Calculated properties

Within r²SCAN+rVV10, a single Al atom adsorbed on the Cu(111) surface at a biaxial tensile strain of 1.5% is found to have a minimum adatom–Cu distance in the ground-state adsorption geometry of 2.40 Å, a had at the global-minimum site (zero at the clean surface's outermost atom) of 1.85 Å, a Bader charge q in the most favorable site of 0.87 e, an adatom local spin magnetic moment, magnitude, by Hirshfeld analysis at the energetically most favorable site of 0.00 μB and an E(hcp) − E(fcc) of 0.020 eV.